Calculated properties

* the transition state of the gas-phase reaction Ru(C6H6) + Si(NH2)4 → RuH(NHSi(NH2)3)(C6H6), singlet path; second reactant: a molecular model of an amino group; surface modeled: silicon nitride: ωB97X-D3(BJ) (remark: another of the model's groups binds in the highest saddle, which may lie too low) imaginary frequency ν‡ (absolute value) 1219 cm⁻¹, ruthenium–nitrogen interatomic distance for the additional bond joining the reactants 2.19 Å, Mayer bond order of the extra ruthenium–nitrogen bond connecting the two reactant fragments 0.42, net charge of the first reactant fragment from Hirshfeld population analysis 0.05 e
* first-order saddle point on the gas-phase protolysis pathway from Zn(C₂H₅)₂ + HI to Zn(C₂H₅)I + C₂H₆, singlet path: ωB97X-D3(BJ) imaginary frequency ν‡ (absolute value) 772 cm⁻¹, zinc–hydrogen interatomic distance for the additional bond joining the reactants 1.88 Å, Mayer bond order of the extra zinc–hydrogen bond connecting the two reactant fragments 0.13, net charge of the first reactant fragment from Hirshfeld population analysis 0.11 e
* transition state of the gas-phase abstraction Ru(chd)(CO)3 + H → Ru(cyclo[CH2CHCHCHCHCH])(CO)3 + H2, doublet path; chd: 1,3-cyclohexadiene: ωB97X-D3(BJ) imaginary frequency ν‡ (absolute value) 1294 cm⁻¹, net charge of the first reactant fragment from Hirshfeld population analysis 0.05 e, net spin population on the first reactant fragment 0.51
* transition state of the gas-phase reaction Si(CH3)2(N(CH3)2)2 + SiCl(OSiH3)3 → SiCl(CH3)2(N(CH3)2) + Si(OSiH3)3(N(CH3)2), singlet path; second reactant: a molecular model of a chloride; surface modeled: silica: ωB97X-D3(BJ) imaginary frequency ν‡ (absolute value) 156 cm⁻¹, net charge of the first reactant fragment from Hirshfeld population analysis 0.19 e
* activated complex in the gas-phase protolytic reaction WCl₆ + (CH₃)₂NNH₂ → W(CH₃N(CH₃)NH)Cl₅ + HCl, singlet path: ωB97X-D3(BJ) imaginary frequency ν‡ (absolute value) 159 cm⁻¹, net charge of the first reactant fragment from Hirshfeld population analysis -0.49 e
* first-order saddle point on the gas-phase protolysis pathway from TiF₄ + H₂O₂ to Ti(OOH)F₃ + HF, singlet path: ωB97X-D3(BJ) imaginary frequency ν‡ (absolute value) 489 cm⁻¹, net charge of the first reactant fragment from Hirshfeld population analysis -0.15 e
* TS for the homogeneous vapor-phase exchange of ligands that converts IrCl₃ and Si₂H₆ into IrHCl₂ and SiH₃SiH₂Cl, triplet path: ωB97X-D3(BJ) imaginary frequency ν‡ (absolute value) 68 cm⁻¹, iridium–silicon interatomic distance for the additional bond joining the reactants 2.43 Å, Mayer bond order of the extra iridium–silicon bond connecting the two reactant fragments 0.66, net charge of the first reactant fragment from Hirshfeld population analysis -0.06 e, net spin population on the first reactant fragment 2.02
* transition state of the gas-phase abstraction Rh(C2H4)2(acac) + OH → Rh(CH3C(O)CHC(CH2)O)(C2H4)2 + H2O, doublet path; acac: acetylacetonate: ωB97X-D3(BJ) imaginary frequency ν‡ (absolute value) 972 cm⁻¹, carbon–oxygen interatomic distance for the additional bond joining the reactants 2.53 Å, Mayer bond order of the extra carbon–oxygen bond connecting the two reactant fragments 0.12, net charge of the first reactant fragment from Hirshfeld population analysis 0.08 e, net spin population on the first reactant fragment 0.35
* the transition state of the gas-phase reaction Si(OCH3)3(CH2CH2CH3) + SiH3NHSiH3 → Si(OCH3)2(N(SiH3)2)(CH2CH2CH3) + CH3OH, singlet path; second reactant: a molecular model of an imide bridge; surface modeled: silicon nitride: ωB97X-D3(BJ) imaginary frequency ν‡ (absolute value) 754 cm⁻¹, net charge of the first reactant fragment from Hirshfeld population analysis 0.15 e
* the transition state of the gas-phase ligand exchange SiHCl3 + Al(CH3)3 → SiCl3CH3 + AlH(CH3)2, singlet path: ωB97X-D3(BJ) imaginary frequency ν‡ (absolute value) 81 cm⁻¹, silicon–aluminum interatomic distance for the additional bond joining the reactants 2.62 Å, Mayer bond order of the extra silicon–aluminum bond connecting the two reactant fragments 0.29, net charge of the first reactant fragment from Hirshfeld population analysis -0.17 e
* the transition state of the gas-phase reaction HfCpCl3 + cyclo[OSiH2OSiH2OSiH2] → Hf(OSiH2OSiH2OSiH2Cl)CpCl2, singlet path; second reactant: a molecular model of a siloxane ring of three Si; surface modeled: silica: ωB97X-D3(BJ) imaginary frequency ν‡ (absolute value) 101 cm⁻¹, net charge of the first reactant fragment from Hirshfeld population analysis 0.14 e
* transition state of the gas-phase abstraction MoH2Cp2 + O → MoHCp2 + OH, triplet path: ωB97X-D3(BJ) imaginary frequency ν‡ (absolute value) 923 cm⁻¹, molybdenum–oxygen interatomic distance for the additional bond joining the reactants 1.92 Å, Mayer bond order of the extra molybdenum–oxygen bond connecting the two reactant fragments 1.14, net charge of the first reactant fragment from Hirshfeld population analysis 0.35 e, net spin population on the first reactant fragment 1.18
* first-order saddle point on the gas-phase protolysis pathway from MoO₂Br₂ + CH₃OH to MoO₂(CH₃O)Br + HBr, singlet path: ωB97X-D3(BJ) imaginary frequency ν‡ (absolute value) 651 cm⁻¹, net charge of the first reactant fragment from Hirshfeld population analysis -0.06 e
* transition state for the abstraction channel leading to WOF₃ + CH₃F in the gas-phase reaction of WOF₄ with CH₃, doublet path: ωB97X-D3(BJ) imaginary frequency ν‡ (absolute value) 1072 cm⁻¹, tungsten–carbon interatomic distance for the additional bond joining the reactants 3.41 Å, Mayer bond order of the extra tungsten–carbon bond connecting the two reactant fragments 0.31, net charge of the first reactant fragment from Hirshfeld population analysis -0.24 e, net spin population on the first reactant fragment 0.56
* gas-phase transition state leading from Co(CO)₂(NO) and SiH₂Cl₂ to the oxidative-addition product CoH(SiHCl₂)(CO)₂(NO), singlet path: ωB97X-D3(BJ) (remark: spin-contaminated) imaginary frequency ν‡ (absolute value) 27 cm⁻¹, net charge of the first reactant fragment from Hirshfeld population analysis 0.00 e, magnitude of the net spin population on the first reactant's atoms 0.00
* activated complex in the gas-phase protolytic reaction WCl₅ + HN(CH₃)₂ → W(N(CH₃)₂)Cl₄ + HCl, doublet path: ωB97X-D3(BJ) imaginary frequency ν‡ (absolute value) 661 cm⁻¹, net charge of the first reactant fragment from Hirshfeld population analysis -0.13 e, net spin population on the first reactant fragment 1.00
* the transition state of the gas-phase protolysis Pt(MeCp)(CH3)3 + HCOOH → Pt(HCOO)(MeCp)(CH3)2 + CH4, singlet path, step 1 of 2: ωB97X-D3(BJ) imaginary frequency ν‡ (absolute value) 423 cm⁻¹, platinum–hydrogen interatomic distance for the additional bond joining the reactants 1.89 Å, Mayer bond order of the extra platinum–hydrogen bond connecting the two reactant fragments 0.18, net charge of the first reactant fragment from Hirshfeld population analysis 0.51 e
* activated complex in the gas-phase protolytic reaction TiCl₄ + CH₃CH(CH₃)OH → Ti(CH₃CH(CH₃)O)Cl₃ + HCl, singlet path: ωB97X-D3(BJ) imaginary frequency ν‡ (absolute value) 866 cm⁻¹, net charge of the first reactant fragment from Hirshfeld population analysis -0.13 e
* the transition state of the gas-phase silylation Cu(acac)2 + Si2H6 → Cu(SiH3)(acac) + SiH3OC(CH3)(CHC(CH3)(O)), doublet path; acac: acetylacetonate: ωB97X-D3(BJ) imaginary frequency ν‡ (absolute value) 109 cm⁻¹, copper–silicon interatomic distance for the additional bond joining the reactants 2.59 Å, Mayer bond order of the extra copper–silicon bond connecting the two reactant fragments 0.29, net charge of the first reactant fragment from Hirshfeld population analysis 0.16 e, net spin population on the first reactant fragment 0.79
* the transition state of the gas-phase oxidative addition IrCp(CO) + NH3 → IrH(NH2)Cp(CO), singlet path: ωB97X-D3(BJ) imaginary frequency ν‡ (absolute value) 1294 cm⁻¹, net charge of the first reactant fragment from Hirshfeld population analysis 0.03 e
* TS for the homogeneous vapor-phase exchange of ligands that converts BCl₃ and SiH₄ into BHCl₂ and SiH₃Cl, singlet path: ωB97X-D3(BJ) imaginary frequency ν‡ (absolute value) 282 cm⁻¹, boron–silicon interatomic distance for the additional bond joining the reactants 2.45 Å, Mayer bond order of the extra boron–silicon bond connecting the two reactant fragments 0.19, net charge of the first reactant fragment from Hirshfeld population analysis -0.16 e
* transition state for the abstraction channel leading to Ta(CH₃)₃Cl + SiH₃Cl in the gas-phase reaction of Ta(CH₃)₃Cl₂ with SiH₃, doublet path: ωB97X-D3(BJ) imaginary frequency ν‡ (absolute value) 99 cm⁻¹, tantalum–silicon interatomic distance for the additional bond joining the reactants 3.13 Å, Mayer bond order of the extra tantalum–silicon bond connecting the two reactant fragments 0.17, net charge of the first reactant fragment from Hirshfeld population analysis -0.18 e, net spin population on the first reactant fragment 0.92
* first-order saddle point on the gas-phase protolysis pathway from ZrF₄ + HCl to ZrClF₃ + HF, singlet path: ωB97X-D3(BJ) imaginary frequency ν‡ (absolute value) 448 cm⁻¹, net charge of the first reactant fragment from Hirshfeld population analysis -0.03 e
* TS structure for the gas-phase reaction between WCl₅ and SiH(OSiH₃)₃ forming W(Si(OSiH₃)₃)Cl₄ with loss of HCl, doublet path; second reactant: a molecular model of a hydride; surface modeled: silica: ωB97X-D3(BJ) (remark: another of the model's groups binds in the highest saddle, which may lie too low) imaginary frequency ν‡ (absolute value) 116 cm⁻¹, tungsten–oxygen interatomic distance for the additional bond joining the reactants 2.35 Å, Mayer bond order of the extra tungsten–oxygen bond connecting the two reactant fragments 0.22, net charge of the first reactant fragment from Hirshfeld population analysis -0.11 e, net spin population on the first reactant fragment 1.03
* first-order saddle point on the gas-phase protolysis pathway from TiBr₄ + N₂H₄ to Ti(NH₂NH)Br₃ + HBr, singlet path, step 2 of 2: ωB97X-D3(BJ) imaginary frequency ν‡ (absolute value) 584 cm⁻¹, net charge of the first reactant fragment from Hirshfeld population analysis -0.34 e
* transition state of the gas-phase oxidative addition Ru(acac)2(CO) + NH3 → RuH(acac)2(NH2)(CO), singlet path; acac: acetylacetonate: ωB97X-D3(BJ) imaginary frequency ν‡ (absolute value) 1004 cm⁻¹, net charge of the first reactant fragment from Hirshfeld population analysis -0.07 e
* transition state of the gas-phase oxidative addition WCp2 + H2O → WHCp2(OH), triplet path: ωB97X-D3(BJ) imaginary frequency ν‡ (absolute value) 932 cm⁻¹, net charge of the first reactant fragment from Hirshfeld population analysis 0.32 e, net spin population on the first reactant fragment 1.60
* the transition state of the gas-phase oxidative addition Ru(PhEt) + NH3 → RuH(PhEt)(NH2), triplet path; PhEt: ethylbenzene: ωB97X-D3(BJ) imaginary frequency ν‡ (absolute value) 1212 cm⁻¹, net charge of the first reactant fragment from Hirshfeld population analysis 0.08 e, net spin population on the first reactant fragment 1.58
* the transition state of the gas-phase ligand exchange RuOF4 + Al(CH3)3 → RuO(CH3)F3 + Al(CH3)2F, singlet path: ωB97X-V imaginary frequency ν‡ (absolute value) 125 cm⁻¹, net charge of the first reactant fragment from Hirshfeld population analysis 0.20 e
* transition state of the gas-phase reaction MoOF4 + Si(NH2)4 → Mo(OSi(NH2)3)(NH2)F4, singlet path; second reactant: a molecular model of an amino group; surface modeled: silicon nitride: ωB97X-V imaginary frequency ν‡ (absolute value) 218 cm⁻¹, net charge of the first reactant fragment from Hirshfeld population analysis -0.12 e
* transition state of the gas-phase oxidative addition Ru(chd)(CO)2 + H2 → RuH2(chd)(CO)2, singlet path, step 2 of 2; chd: 1,3-cyclohexadiene: ωB97X-D3(BJ) imaginary frequency ν‡ (absolute value) 72 cm⁻¹, net charge of the first reactant fragment from Hirshfeld population analysis 0.10 e
* TS for the homogeneous vapor-phase exchange of ligands that converts MoF₆ and AlH₃ into MoHF₅ and AlH₂F, singlet path, step 2 of 2: ωB97X-D3(BJ) imaginary frequency ν‡ (absolute value) 165 cm⁻¹, molybdenum–aluminum interatomic distance for the additional bond joining the reactants 3.09 Å, Mayer bond order of the extra molybdenum–aluminum bond connecting the two reactant fragments 0.14, net charge of the first reactant fragment from Hirshfeld population analysis -0.18 e